DFT results

WPt<sub>3</sub> (Pmmn, No. 59), neutral vacancy on the Pt sublattice (site 2 of 2), supercell size: 32 atoms
functional: HSE06
density of states within about 0.4 eV of the Fermi energy: 0.435 states/eV per atom

Ta<sub>3</sub>Nb<sub>4</sub>C<sub>7</sub> (R-3m, No. 166), P substituting for C (site 2 of 4), P doping level: 14.3%
functional: HSE06
density of states within about 0.4 eV of the Fermi energy: 0.301 states/eV per atom

fct CoPt, In substituting for Pt, substituted fraction x = 1/16
functional: PBEsol
density of states within about 0.4 eV of the Fermi energy: 1.184 states/eV per atom
electron spin polarization in an energy window around E<sub>F</sub>: -57.19 %
cell spin magnetic moment: 34.27 μ_B
maximum local spin moment: 1.848 μ_B

Ir<sub>2</sub>Al<sub>3</sub> (P-3m1, No. 164), neutral Ir self-interstitial, supercell size: 45 atoms
functional: vdW-DF-cx
density of states within about 0.4 eV of the Fermi energy: 0.439 states/eV per atom

V<sub>3</sub>SiC (Pnma, No. 62)
functional: PBEsol
density of states within about 0.4 eV of the Fermi energy: 0.627 states/eV per atom
Voigt–Reuss–Hill shear modulus: 140.0 GPa
aggregate Young's modulus Y (VRH): 348.7 GPa
ν<sub>H</sub>: 0.245
polycrystalline longitudinal sound velocity: 8.526 km s⁻¹
aggregate shear-wave velocity V<sub>S</sub>: 4.953 km s⁻¹

TeSe (P2<sub>1</sub>2<sub>1</sub>2<sub>1</sub>, No. 19)
functional: OFR2
remark: doubtful
density of states within about 0.4 eV of the Fermi energy: 0.404 states/eV per atom

MnRhP (P31m)
functional: PBEsol
density of states within about 0.4 eV of the Fermi energy: 0.535 states/eV per atom
electron spin polarization in an energy window around E<sub>F</sub>: -45.20 %
maximum local spin moment: 3.085 μ_B

BaRh2Zn (R-3m), Ag substituting for Rh, 12.5% Ag
functional: HISS
density of states within about 0.4 eV of the Fermi energy: 0.300 states/eV per atom

NbTi<sub>2</sub>C<sub>3</sub> (P-3m1, No. 164), neutral interstitial H, supercell size: 24 atoms
functional: OFR2
density of states within about 0.4 eV of the Fermi energy: 0.270 states/eV per atom

ThCr2Si2-type LaCo<sub>2</sub>Si<sub>2</sub> (I4/mmm, No. 139)
functional: r²SCAN
density of states within about 0.4 eV of the Fermi energy: 0.695 states/eV per atom

SrIn<sub>5</sub> (F-43m, No. 216)
functional: LDA
density of states within about 0.4 eV of the Fermi energy: 0.566 states/eV per atom

CsCl-type CoSi (Pm-3m), Zn substituting for Co, 12.5% Zn
functional: mTASK
density of states within about 0.4 eV of the Fermi energy: 0.468 states/eV per atom
electron spin polarization in an energy window around E<sub>F</sub>: -55.93 %
cell spin magnetic moment: 3.668 μ_B
maximum local spin moment: 0.709 μ_B

Ti4Ni4GeSi3 (Pm), Sc substituting for Ti (next to 1 Ge, 6 Ni and 4 Si), 25% Sc
functional: WC
density of states within about 0.4 eV of the Fermi energy: 0.643 states/eV per atom

Ta<sub>4</sub>Ru<sub>5</sub>Zn (P4/mmm, No. 123), neutral interstitial H, supercell size: 40 atoms
functional: PBEsol
density of states within about 0.4 eV of the Fermi energy: 0.749 states/eV per atom

TiNbW2N4 (#25), neutral W vacancy (site 2 of 2), 32 atoms per supercell
functional: MS-PBEl
density of states within about 0.4 eV of the Fermi energy: 0.245 states/eV per atom

La<sub>8</sub>AsSe<sub>4</sub>S<sub>3</sub> (R-3m, No. 166), neutral vacancy on the La sublattice (next to 1 As, 2 S and 3 Se), supercell size: 32 atoms
functional: r²SCAN+D3(BJ)
density of states within about 0.4 eV of the Fermi energy: 0.460 states/eV per atom